{"formula": "USb₂O₆", "sg": "C2/m, no. 12", "case": "sheet, layer count 1", "xc": "HISS", "calculated lowest direct bandgap [eV]": 4.571}
{"formula": "Cu3Au-type PtNi₃", "expt.": "saturation moment per atom = 0.415 μB (Cu3Au type, 0 K, ordered state)", "xc": "HSE", "net magnetization [Bohr magnetons per atom]": 0.71}
{"formula": "La2Zn3Al6", "sg": "P-62m", "case": "(10-10) surface, 6.7 Å film", "xc": "PET-OMat-S (machine-learned potential)", "surface energy σ [J/m^2]": 1.06}
{"formula": "PtGeS₂Se", "sg": "C2/m, no. 12", "case": "neutral S vacancy (2-fold site), 30-atom supercell", "xc": "HSE03", "remark": "doubtful", "calculated max. energy gap near EF [eV]": 0.721}
{"formula": "Mg2Ge2PSb3", "sg": "C2", "xc": "GGA-PBEsol", "transverse sound velocity vt of the polycrystalline aggregate [km/s]": 2.129, "Debye temperature from elastic constants [K]": 232.5}
{"formula": "(11-20) CaHgO₂ surface", "sg": "P6₃/mmc, no. 194", "case": "slab thickness = 5.3 Å", "xc": "SOGGA", "calculated lowest direct bandgap [eV]": 2.092}
{"formula": "Ti4NO", "sg": "I41md", "case": "(100) surface, 10.4 Å film", "xc": "GGA-PBEsol", "density of states N(E) averaged over approximately EF ± 0.2 eV [states/eV per atom]": 0.799}
{"formula": "Ga5Al3Se4S4", "sg": "P3m1", "xc": "PBE0", "calculated max. energy gap near EF [eV]": 2.332, "calculated energy gap between occupied and unoccupied states [eV]": 2.332}
{"formula": "Zn₇S₃Te₂Se₂", "sg": "Imm2, no. 44", "xc": "r²SCAN", "average bond length from Se to its 4 closest atoms [Å]": 2.452}
{"formula": "(110) Sc₃Pd₂Cu surface", "sg": "P4/mmm, no. 123", "case": "slab thickness = 4.6 Å", "xc": "HSE", "remark": "doubtful: it includes the strain energy of another functional's geometry", "surface energy σ [J/m^2]": 1.26}
{"formula": "(110) HfAuIn surface", "sg": "I4/mmm, no. 139", "case": "slab thickness = 4.8 Å", "xc": "r²SCAN", "average nearest-neighbor distance ⟨dNN⟩ [Å]": 2.765, "film thickness measured between the outermost atomic centers [Å]": 2.649, "separation of the closest pair of atoms [Å]": 2.705}
{"formula": "Rb2SrSn2Se4", "sg": "C2/m", "case": "(010) surface, 8.4 Å film", "xc": "rMS-RPBEl", "remark": "doubtful: it includes the strain energy of another functional's geometry", "surface energy σ [J/m^2]": 0.19}
{"formula": "(11-20) Cd₂Zn₃Se₅ surface", "sg": "R3m, no. 160", "case": "slab thickness = 8.2 Å", "xc": "r2SCAN+D3(BJ)-ATM", "calculated bandgap energy [eV]": 2.10}
{"formula": "(100) CoGa₂ surface", "sg": "I4/mmm, no. 139", "case": "slab thickness = 7.9 Å", "xc": "r²SCAN", "average nearest-neighbor distance ⟨dNN⟩ [Å]": 2.382, "film thickness measured between the outermost atomic centers [Å]": 6.638, "separation of the closest pair of atoms [Å]": 2.296}
{"formula": "Mg2SiO4", "sg": "P-3m1", "case": "Mo substituting for Si, 1 in 6", "xc": "r2SCAN+D3(BJ)", "net spin magnetic moment per cell [μ_B]": 2, "maximum local spin moment [μ_B]": 1.064}
{"formula": "Ti5AlPb2", "sg": "I4/mcm", "case": "(101) surface, 11.6 Å film", "xc": "r²SCAN", "density of states N(E) averaged over approximately EF ± 0.2 eV [states/eV per atom]": 1.141}